Calculated properties

formula, symmetry, theory, CIELAB lightness L*, a*, CIELAB yellow-blue coordinate b*, colour coordinate C* (CIELAB)
Ge3 S1 Se4 Y8, "R-3m, #166", r2SCAN, 63, 2, 1, 2